compound & case & theory & remark & result \\
\hline
calcite-type zinc(II) carbonate & Cu$_\text{Zn}$ defect & r2SCAN with HSE06 band edges & - & full width at half maximum of the emission band at 300 K for hole capture at charge -1 0.71 eV \\
delafossite CuLaO$_{2}$ & Mg$_\text{La}$ defect & r2SCAN with HSE06 band edges & further charges may be stable & emission linewidth at 300 K for electron capture by the 0 charge state 0.49 eV \\